DFT results

Q: What does r2SCAN+SOC give for SrMnF5 [C2/c]?
A: The magnetocrystalline anisotropy constant is 0.58 MJ/m³ and the E_MAE is 0.36 meV per magnetic atom.

Task: estimate the r2SCAN+SOC result for MnRhAs [Pnma].
Answer: magnetocrystalline anisotropy constant 0.67 MJ/m³, E_MAE 0.19 meV per magnetic atom, magnetic anisotropy field HK 1.7 T, magnetic hardness parameter √(K/(μ₀M_s²)) 0.95, upper bound on (BH)_max 189 kJ/m³ and spin magnetisation 0.97 T